Computed values

Compound, Case, Method, Remark, Excess stress per face along the cell's 5.01 Å edge (positive if tensile) [N/m], Excess stress per face perpendicular to the cell's 5.01 Å edge (positive if tensile) [N/m], Magnitude of the shear excess stress per face along the cell's 5.01 Å edge [N/m]
"freestanding (101)-oriented HfO2 thin film 8 cation layers thick, cut from the ferroelectric orthorhombic Pca2_1 phase", "P ∥ c, OH⁻(ads) on the P+ face and H⁺(ads) on the P− face, 2 of each per 36 Å² cell", r2SCAN+rVV10, not checked against measurements; includes the effect of the field from its faces' net charge, 1.17, 6.03, 1.94